Calculated properties

Task: estimate the r²SCAN+U result for Ba2CaFeV2F14 in C2/c, No. 15.
Answer: magnetic moment 0.00 μB/atom